DFT results

With r2SCAN on r2SCAN+rVV10 geometries, we obtain for a surface O atom (bonded to H and Si, and to Al of the adsorbate; donating an H bond to O; 0.1 Å below the adsorbate-free surface's top heavy atom) beside intact adsorbed AlCl3 on α-cristobalite SiO2(101) surface with 4.9 single silanol groups per nm² (coverage 0.61 per nm²) a Bader charge of O (ground state) of -1.55 e and a Bader charge of O (with the core hole, counting its charge) of -0.95 e.